Simulation summary

Crystal & Symmetry & Functional & Result \\
\hline
CH6Cl5Hg2N3 & C2221 & r²SCAN+rVV10 & electrons per atom (filled shells, H 1s) 0.5; band centre from the valence band top (filled shells, H 1s) -7.29 eV; electrons per atom (filled shells, Cl 3p) 5.6; band centre from the valence band top (filled shells, Cl 3p) -1.66 eV \\
Ag2 Cl6 Cs1 Sb1 & R3 & r²SCAN+rVV10 & electrons per atom (filled shells, Cs 5p) 6.0; band centre from the valence band top (filled shells, Cs 5p) -7.34 eV; electrons per atom (filled shells, Ag 4d) 9.9; band centre from the valence band top (filled shells, Ag 4d) -1.94 eV; electrons per atom (filled shells, Sb 5s) 1.9; band centre from the valence band top (filled shells, Sb 5s) -7.76 eV \\
In1 Rh3 S2 Sn1 & R$\bar{3}$m & DFT (r2SCAN) & electrons per atom (filled shells, Rh 4d) 8.2; band centre from the Fermi level (filled shells, Rh 4d) -3.08 eV; electrons per atom (filled shells, In 5s) 1.2; band centre from the Fermi level (filled shells, In 5s) -5.97 eV; electrons per atom (filled shells, In 5p) 1.8; electrons per atom (filled shells, Sn 5s) 1.5 \\
Ag1 K3 Se8 Sn3 & P4/nbm & r²SCAN+rVV10 & electrons per atom (filled shells, K 3p) 6.0; band centre from the valence band top (filled shells, K 3p) -13.31 eV; electrons per atom (filled shells, Ag 4d) 9.9; band centre from the valence band top (filled shells, Ag 4d) -2.79 eV; electrons per atom (filled shells, Sn 5s) 1.3; band centre from the valence band top (filled shells, Sn 5s) -7.90 eV \\